The (100) surface of CoP (space group Pnma) (5.0 Å film) was studied in DFT-LDA (remark: doubtful: it includes the strain energy of another functional's geometry), where its surface energy equals 2.6 J/m².

The (11$\bar{2}$0) surface of NiCu$_2$Al (space group P3m1, No. 156) (thickness t = 4.0 Å) was studied in EAM (force field), where its surface energy equals 1.6 J/m².

The (1 1 0) surface of Ni$_2$ZnGa (space group P4/mmm, No. 123) (thickness t = 10.1 Å) was studied in WC (remark: doubtful: it includes the strain energy of another functional's geometry), where its surface energy equals 1.5 J/m².

Within DFT-LDA, the (1 0 0) surface of GaAl$_2$PAs$_2$ (space group Imm2, No. 44) (thickness t = 8.0 Å) (remark: doubtful: it includes the strain energy of another functional's geometry) is found to have a surface energy of 0.9 J/m².

When Pd (fcc, Fm-3m) is measured, the mean surface energy is 2.1 J/m². The (1 1 1) surface of fcc Pd (thickness t = 13.4 Å) was studied in DFT (PBEsol), where its surface energy equals 1.8 J/m².

The (10$\bar{1}$0) surface of MgAg (space group R$\bar{3}$m, No. 166) (thickness t = 5.2 Å) was studied in PET-MAD-S 1.6 (machine-learned potential), where its surface energy equals 0.9 J/m².

Within DFT (PBEsol), the (1 0 0) surface of LaCu$_2$Sn$_2$ (space group P4/nmm, No. 129) (thickness t = 8.9 Å) is found to have a surface energy of 1.1 J/m².

Within DFT (PBE), the (11$\bar{2}$0) surface of Cs$_2$PdC$_2$ (space group P$\bar{3}$m1, No. 164) (thickness t = 8.6 Å) is found to have a surface energy of 0.3 J/m².

Within r2SCAN meta-GGA, the (11$\bar{2}$0) surface of ordered Mg$_{0.5}$Zn$_{0.5}$Te (space group R3m, No. 160) (thickness t = 11.0 Å) (remark: doubtful: it includes the strain energy of another functional's geometry) is found to have a surface energy of 0.3 J/m².

The (1 1 0) surface of cubic AlP (thickness t = 5.8 Å) was studied in DFT-LDA (remark: doubtful: it includes the strain energy of another functional's geometry), where its surface energy equals 1.2 J/m².

Within r2SCAN meta-GGA, the (101) surface of PdPb2 (space group I4/mcm) (9.1 Å film) (remark: doubtful: it includes the strain energy of another functional's geometry) is found to have a surface energy of 0.6 J/m².

Within DFT (PBE), the (1 0 0) surface of TiPdSi$_2$ (space group Pmn2$_1$, No. 31) (thickness t = 5.9 Å) is found to have a surface energy of 1.2 J/m².